crystal	space group	system	functional	remark	result
wurtzite zinc oxide	P6₃mc	point defect Pd_Zn, total magnetic moment 3 μB for q = +1 and 2 μB for q = 0	r²SCAN	this method missed its lab check	transition level above valence band (+1/0) 0.51 eV; transition level below conduction band (+1/0) 0.75 eV
R3m phase of InGaZnO₄ with antimony impurities occupying 6.25% of the zinc lattice sites (7.7×10²⁰ per cm³)	-	host crystal with unmixed Ga and Zn layers at its undoped r2SCAN lattice constants, regularly spaced neutral dopants on sites with mirror symmetry only, without spin-orbit effects	r²SCAN	not checked against measurements	shift of the valence band edge on doping (aligned at the host's cores) -0.067 eV; spectral weight kept by the valence band edge 86 %; share of the valence band edge on Sb 0.1 %; shift of the conduction band edge on doping (aligned at the host's cores) 0.394 eV; spectral weight kept by the conduction band edge 58 %; share of the conduction band edge on Sb 13 %
HNEt2 adsorbed on fluorinated monoclinic HfO2(-111), with 18.3 F per nm²	-	undissociated, 0.76 molecules/nm²	rev-vdW-DF2//r²SCAN+rVV10	not checked against measurements; the surface is metastable, as it has a lower form; a bond of the surface opens	adsorption energy (negative if bound) -1.12 eV
the gas-phase ion-pair formation e⁻ + GaF3(thf) → GaF3⁻ + THF⁺ + e⁻	-	thf: tetrahydrofuran	PBE0-D3(BJ)//ωB97X-D3(BJ)	not checked against measurements	thermochemical threshold energy at 0 K 8.55 eV
amorphous Al₂O₃ with 7.2 F atoms/nm²	-	surface Al atom (bonded to 4 O and F, and to O of the adsorbate; 1.7 Å below the adsorbate-free surface's top heavy atom) beside intact adsorbed HCOOH, adsorbed at a surface density of 0.90 × 10¹⁴ per cm²	r²SCAN ΔSCF on r²SCAN+rVV10 geometries	its lab check passed, but had no case like this; one small patch, and a learned potential made the glass; the surface is metastable, as it has a lower form	core-level Al 2p3/2 binding-energy shift (relative to the substrate's own line) 0.77 eV; initial-state part of the Al 2p3/2 shift (relative to the substrate's own line) 0.59 eV; final-state (screening) part of the Al 2p3/2 shift (relative to the substrate's own line) 0.18 eV
aqueous reaction Ti(OH)₃-OSi(OH)₃ + HF (Ti–O cleavage, Ti silicate cluster model)	-	pathway with the entering group first bound to the metal, at 1 M etchant with 3 more explicit waters	ωB97M-V/C-PCM//B3LYP-D4	this method missed its lab check; includes the metal's uptake of water; the metal may hold too few waters; forms with a further bridge, which can be much lower, were left out	Gibbs energy of the reactant complex relative to the separated reactants (25 °C) 20.9 kJ/mol; Gibbs energy of the first transition state relative to the separated reactants (Ti-F forms and H transfer, 25 °C) 14.0 kJ/mol; Gibbs energy of the first intermediate relative to the separated reactants (with the bond whole and a new group other than water on the metal, 25 °C) -35.1 kJ/mol; Gibbs energy of the second transition state relative to the separated reactants (H transfer, 25 °C) 6.5 kJ/mol; Gibbs energy of the second intermediate relative to the separated reactants (with the bond whole and a new group other than water on the metal, 25 °C) 0.8 kJ/mol; Gibbs energy of the third transition state relative to the separated reactants (Ti-O breaks, 25 °C) 2.4 kJ/mol
bare Cu(111) versus amorphous SiO2 with 4.1 OH per nm²	-	initial uptake of tetraisopropoxohafnium after the inhibitor bis(dimethylamino)dimethylsilane (100 Pa; a layer with a one-molecule gap in each cell wherever it stays), precursor at 10 Pa	transition-state theory on optB88-vdW//r²SCAN+rVV10 (no better than guessing on published processes)	r2SCAN+rVV10 missed its lab check on sticking probabilities; first steps on ideal surfaces, not a film's selectivity; one patch of a glass that a learned potential made; the slab has a lower form; this approach missed its lab check on selectivity; uptake on Cu(111) may be too high; uptake on SiO2 may be too high	log10 of the uptake rate on Cu(111) over that on SiO2 (150 °C) 0.0
O vacancy with 2 added H atoms near the amorphous HfO₂/amorphous InGaZnO₄ interface	-	2.4 angstroms inside the InGaZnO₄ (amorphous) from interface 1	r²SCAN	one site in one model; includes a wider rearrangement of the stack; a lower structure may be missing; the passivant doesn't stay bonded at the defect; not checked against measurements	binding energy (positive if bound) relative to 2 separate atoms of interstitial H 5.8 Å into the amorphous InGaZnO4 (Fermi level at the VBM of amorphous InGaZnO4) -0.51 eV; binding energy (positive if bound) relative to 2 separate atoms of interstitial H 5.8 Å into the amorphous InGaZnO4 (Fermi level at mid-gap of amorphous InGaZnO4) -0.51 eV; binding energy (positive if bound) relative to 2 separate atoms of interstitial H 5.8 Å into the amorphous InGaZnO4 (Fermi level at the CBM of amorphous InGaZnO4) -0.51 eV
Al(iPr-amd)Cl adsorbed on Al/Co-terminated CoAl(110)	-	iPr-amd: N,N'-diisopropylacetamidinate	RPBE//rev-vdW-DF2	the same calculation in rev-vdW-DF2 missed its lab check; the program warned about an electronic state	formation energy (against Al(s), CH4(g), NH3(g), HCl(g) and H2(g)) 5.52 eV
the reaction Ru(dmbd)(CO)3(g) + 5/4 CH3CH2OH(g) → Ru(s) + 5/4 dmbd(g) + 5/4 CH3CHO(g) + 3/2 CO2(g)	-	dmbd: 2,3-dimethylbutadiene	ωB97M(2) with measured sublimation enthalpies	the same calculation in ωB97M-V missed its lab check	reaction enthalpy at 298 K 0.66 eV
a 3-atom W cluster on θ-TaN(0001), with a full layer of NH in the places of the next N	-	unreacted with the surface	RPBE	the same calculation in r2SCAN+rVV10 missed its lab check; rests on an intact structure that is metastable against reacting with the surface; an idealized termination	energy of the heaped or upright form less the flat-lying form -3.05 eV
gas-phase reaction ScCl2(OEt) → ScCl2 + OEt	-	-	a collision-limit estimate on CCSD(T)//PBE0-D3(BJ)	not checked against measurements	log10 of an upper bound on the high-pressure rate constant in s⁻¹ (200 °C) -37.3; log10 of an upper bound on the high-pressure rate constant in s⁻¹ (300 °C) -27.5; log10 of an upper bound on the high-pressure rate constant in s⁻¹ (400 °C) -20.6